Computed values

At the DFT (PBEsol) level, an ultrathin sheet of TiOCl (titanium(III) oxychloride) (keeping the VOCl lattice) shows an average nearest-neighbor distance ⟨dNN⟩ of 2.079 angstrom, a geometric thickness (center to center of the outermost atoms) of 4.932 angstrom and a mean distance d_avg of the 4 nearest atoms from the Ti site of 2.008 angstrom.
According to DFT (PBEsol), FeMoPSb [P3m1] (keeping the FeMoPAs lattice) has an average nearest-neighbor distance ⟨dNN⟩ of 2.290 angstrom and a mean distance d_avg of the 6 nearest atoms from the Sb site of 2.515 angstrom.
At the DFT (PBEsol) level, a sheet of CdAs2SnS6 (on the lattice of CdP2SnS6) shows an average nearest-neighbor distance ⟨dNN⟩ of 2.298 angstrom, a geometric thickness (center to center of the outermost atoms) of 3.539 angstrom and a mean distance d_avg of the 4 nearest atoms from the As site of 2.249 angstrom.
According to r2SCAN meta-GGA, KIn2CSb [P4mm] (+3% biaxial strain in the (001) plane, other dimensions held) has an average nearest-neighbor distance ⟨dNN⟩ of 2.644 angstrom, a minimum first-shell coordination distance d_min of In of 2.396 angstrom and a d_max from In to its first coordination shell of 2.396 angstrom.
According to rev-vdW-DF2, ScGe2SbTe5 [P3m1] (under biaxial strain of +1% in the (0001) plane, other dimensions fixed) has an average nearest-neighbor distance ⟨dNN⟩ of 2.946 angstrom, a minimum first-shell coordination distance d_min of Sc of 2.897 angstrom and a d_max from Sc to its first coordination shell of 3.034 angstrom.
According to DFT (PBE), SrRuO3 (SRO) [I4/mcm] (under biaxial strain of +2% in the (001) plane, other dimensions fixed) has an average nearest-neighbor distance ⟨dNN⟩ of 2.137 angstrom, a minimum first-shell coordination distance d_min of Ru of 2.008 angstrom and a d_max from Ru to its first coordination shell of 2.032 angstrom.
According to DFT (PBE), B3NP2 [P3m1] ([11-20] axis strained by +1.5%, remaining dimensions unchanged) has an average nearest-neighbor distance ⟨dNN⟩ of 1.778 angstrom, a minimum first-shell coordination distance d_min of P of 1.884 angstrom and a d_max from P to its first coordination shell of 1.977 angstrom.
At the r2SCAN meta-GGA level, an ultrathin sheet of TiSn3S8 (keeping the ZrSn3S8 lattice) shows an average nearest-neighbor distance ⟨dNN⟩ of 2.534 angstrom, a geometric thickness (center to center of the outermost atoms) of 2.909 angstrom and a mean distance d_avg of the 6 nearest atoms from the Ti site of 2.483 angstrom.
At the DFT (PBEsol) level, Ga8PAs6Sb [Pmm2] (under biaxial strain of +2% in the (001) plane, other dimensions fixed) shows an average nearest-neighbor distance ⟨dNN⟩ of 2.468 angstrom, a minimum first-shell coordination distance d_min of Ga of 2.400 angstrom and a d_max from Ga to its first coordination shell of 2.624 angstrom.
At the r2SCAN meta-GGA level, NaCuAs [P6_3/mmc] (keeping the NaAgAs lattice) shows an average nearest-neighbor distance ⟨dNN⟩ of 2.818 angstrom and a mean distance d_avg of the 3 nearest atoms from the Cu site of 2.677 angstrom.
According to r2SCAN meta-GGA, SrSc2TiO6 [P4/mmm] (on the lattice of SrAl2TiO6) has an average nearest-neighbor distance ⟨dNN⟩ of 1.969 angstrom and a mean distance d_avg of the 6 nearest atoms from the Sc site of 1.858 angstrom.
At the PBE+D3(BJ) level, LuIn2Bi2As [P-6m2] (on the lattice of ScIn2Bi2As) shows an average nearest-neighbor distance ⟨dNN⟩ of 2.754 angstrom and a mean distance d_avg of the 3 nearest atoms from the Lu site of 2.707 angstrom.
At the DFT (PBE) level, Pd3In2 [R-3m] (keeping the Li3In2 lattice) shows an average nearest-neighbor distance ⟨dNN⟩ of 2.755 angstrom and a first-shell ⟨d⟩ at the Pd site of 2.963 angstrom.
According to DFT (PBE), Ru2IrCo [P3m1] (under biaxial strain of +2% in the (0001) plane, other dimensions fixed) has an average nearest-neighbor distance ⟨dNN⟩ of 2.621 angstrom, a minimum first-shell coordination distance d_min of Ru of 2.590 angstrom and a d_max from Ru to its first coordination shell of 2.759 angstrom.
According to DFT (PBEsol), VSiC2 [P6_3mc] (keeping the ZrSiC2 lattice) has an average nearest-neighbor distance ⟨dNN⟩ of 2.020 angstrom and a mean distance d_avg of the 4 nearest atoms from the V site of 2.070 angstrom.
According to DFT (PBEsol), NbP (niobium phosphide) [I4_1md] ([110] axis strained by -3%, remaining dimensions unchanged) has an average nearest-neighbor distance ⟨dNN⟩ of 2.463 angstrom, a minimum first-shell coordination distance d_min of P of 2.463 angstrom and a d_max from P to its first coordination shell of 2.528 angstrom.
At the DFT (PBE) level, Si4Ge3Sn [Cm] (+2.4% uniaxial strain along [010], other dimensions held) shows an average nearest-neighbor distance ⟨dNN⟩ of 2.445 angstrom, a minimum first-shell coordination distance d_min of Ge of 2.406 angstrom and a d_max from Ge to its first coordination shell of 2.618 angstrom.
At the DFT (PBEsol) level, Ba2TiSnO6 [P4/mmm] (under biaxial strain of +3% in the (001) plane, other dimensions fixed) shows an average nearest-neighbor distance ⟨dNN⟩ of 2.204 angstrom, a minimum first-shell coordination distance d_min of Ti of 1.944 angstrom and a d_max from Ti to its first coordination shell of 2.095 angstrom.
At the DFT (PBEsol) level, Sn5Si3 [P3m1] (under biaxial strain of +1.5% in the (0001) plane, other dimensions fixed) shows an average nearest-neighbor distance ⟨dNN⟩ of 2.606 angstrom, a minimum first-shell coordination distance d_min of Sn of 2.622 angstrom and a d_max from Sn to its first coordination shell of 2.843 angstrom.
At the DFT (PBE) level, Sr2OI2 [Cmmm] (keeping the Ba2OI2 lattice) shows an average nearest-neighbor distance ⟨dNN⟩ of 3.053 angstrom and a mean distance d_avg of the 2 nearest atoms from the Sr site of 2.577 angstrom.
According to DFT (PBE), Ta2O5 (tantalum pentoxide) [Pmm2] ([100] axis strained by -1.5%, remaining dimensions unchanged) has an average nearest-neighbor distance ⟨dNN⟩ of 1.935 angstrom, a minimum first-shell coordination distance d_min of O of 1.918 angstrom and a d_max from O to its first coordination shell of 2.179 angstrom.
At the r2SCAN meta-GGA level, SnSi3 [Pmn2_1] (shear strain of +5.4% between the [010] and [100] directions) shows an average nearest-neighbor distance ⟨dNN⟩ of 2.404 angstrom, a minimum first-shell coordination distance d_min of Si of 2.347 angstrom and a d_max from Si to its first coordination shell of 2.606 angstrom.
At the DFT (PBEsol) level, an ultrathin sheet of Ge (germanium) shows an average nearest-neighbor distance ⟨dNN⟩ of 2.339 angstrom, a geometric thickness (center to center of the outermost atoms) of 0.000 angstrom, an a-axis lattice constant of 4.052 angstrom and a mean distance d_avg of the 3 nearest atoms from the Ge site of 2.339 angstrom.
According to DFT (PBEsol), NiAl7 [P-6m2] (+2.25% biaxial strain in the (0001) plane, other dimensions held) has an average nearest-neighbor distance ⟨dNN⟩ of 2.711 angstrom, a minimum first-shell coordination distance d_min of Al of 2.453 angstrom and a d_max from Al to its first coordination shell of 2.894 angstrom.
At the DFT (PBEsol) level, MoNi3 [Pmmn] (shear strain of +1.5% between the [010] and [001] directions) shows an average nearest-neighbor distance ⟨dNN⟩ of 2.475 angstrom, a minimum first-shell coordination distance d_min of Ni of 2.468 angstrom and a d_max from Ni to its first coordination shell of 2.566 angstrom.
At the DFT-LDA level, an ultrathin sheet of AsSbSTe2 shows an average nearest-neighbor distance ⟨dNN⟩ of 2.760 angstrom, a geometric thickness (center to center of the outermost atoms) of 6.838 angstrom, an a-axis lattice constant of 3.955 angstrom and a mean distance d_avg of the 6 nearest atoms from the As site of 2.856 angstrom.
At the DFT (PBEsol) level, Co2Si (dicobalt silicide) [P-62m] (keeping the Pt2Si lattice) shows an average nearest-neighbor distance ⟨dNN⟩ of 2.467 angstrom and a first-shell ⟨d⟩ at the Co site of 2.678 angstrom.
According to DFT (PBEsol), CoPtNi [P3m1] ([11-20] axis strained by +1.5%, remaining dimensions unchanged) has an average nearest-neighbor distance ⟨dNN⟩ of 2.487 angstrom, a minimum first-shell coordination distance d_min of Ni of 2.416 angstrom and a d_max from Ni to its first coordination shell of 2.660 angstrom.
At the DFT (PBE) level, zinc-blende cadmium sulfide ([111] axis strained by +1.5%, remaining dimensions unchanged) shows an average nearest-neighbor distance ⟨dNN⟩ of 2.573 angstrom, a minimum first-shell coordination distance d_min of Cd of 2.573 angstrom and a d_max from Cd to its first coordination shell of 2.580 angstrom.
According to DFT (PBE), Ca3SnS [Pm-3m] (keeping the Ca3GeS lattice) has an average nearest-neighbor distance ⟨dNN⟩ of 2.848 angstrom and a mean distance d_avg of the 12 nearest atoms from the Sn site of 3.720 angstrom.
According to DFT (PBE), MnPd2Sb [Fm-3m] (keeping the MnCo2Sb lattice) has an average nearest-neighbor distance ⟨dNN⟩ of 2.606 angstrom and a mean distance d_avg of the 8 nearest atoms from the Pd site of 2.606 angstrom.
According to DFT (PBEsol), a sheet of NiClI (+1.2% biaxial strain in its plane) has an average nearest-neighbor distance ⟨dNN⟩ of 2.510 angstrom, a geometric thickness (center to center of the outermost atoms) of 2.729 angstrom, a minimum first-shell coordination distance d_min of Cl of 2.447 angstrom and a d_max from Cl to its first coordination shell of 2.447 angstrom.